Calculated properties

crystal & case & theory & remark & result \\
\hline
Th diffusion along the coincident-site Ir(111)/Al$_{2}$O$_{3}$(0001) heterointerface (Al-terminated α-Al$_{2}$O$_{3}$) & lattices matched 3:1 by surface cells, in-plane rotation 30°, Al$_{2}$O$_{3}$ lattice strained to fit by -1.1% and -1.1% & PBEsol & the same calculation in r2SCAN missed its lab check; an idealized interface; the cell's two interfaces act on each other across the thin layer & E$_{m}$ of the substitutional Th–Ir vacancy pair along [$\bar{1}$01] 3.18 eV; E$_{m}$ of the substitutional Th–Ir vacancy pair along [1$\bar{2}$1] 3.18 eV \\
Th diffusion along the Σ5 (001) twist grain boundary in fcc Ir & - & PBEsol & the same calculation in r2SCAN missed its lab check & E$_{m}$ of the substitutional Th–Ir vacancy pair along [310] 4.65 eV; E$_{m}$ of the substitutional Th–Ir vacancy pair along [$\bar{1}$30] 4.65 eV \\